Simulation summary

Pb7Se4Te3 (Immm), neutral Te vacancy (site 1 of 2), 28-atom cell, from the pure elements; DFT (PBEsol); formation energy 1.9 eV
tetragonal V₂Pt₉Ag (P4/mmm), neutral Va_Pt (site 3 of 4), 24-atom host supercell, chemical potentials taken from the elemental phases; MACE-MPA-0 (machine-learned potential); formation energy 1.7 eV
monoclinic Sr₂Bi₂O₅ (P2₁/c), neutral Vac_Bi, 36-atom host supercell, chemical potentials taken from the elemental phases; SevenNet-0+D3(BJ) (machine-learned potential); formation energy 5.0 eV
double perovskite La₂NiPtO₆, neutral Vac_O (site 3 of 3), 40-atom host supercell, chemical potentials taken from the elemental phases; HSE06 hybrid DFT (remark: doubtful: it includes the strain energy of another functional's geometry); formation energy 2.9 eV